Computed values

1. (2×1)-reconstructed Si(100) with one H on every dimer atom after H→Cl exchange of 5.1 per nm², 1.18 nm² surface cell: r²SCAN+rVV10 (remark: from a provisional projection) mean ICOHP of the intact Si–Si back bonds before modification, for surface Si bonded to 1 Cl of the added atoms -5.35 eV, post-modification mean ICOHP of surviving Si-Si back bonds at surface Si bonded to 1 added Cl -5.30 eV